Computed values

formula, space group, system, theory, strain-induced change in total energy [meV/atom], average in-plane stress (σ_xx + σ_yy)/2 (tensile > 0) [GPa]
trigonal SnPb2Si3Ge6, P31m, "(0001) biaxial strain, ε_∥ = -2.4%, ε_⊥ = 0", DFT (PBEsol), 14.23, -3.930
HfTiN2, C2/m, +4.5% biaxial strain in the (100) plane, MACE-MPA-0 (machine-learned potential), 56.63, 18.51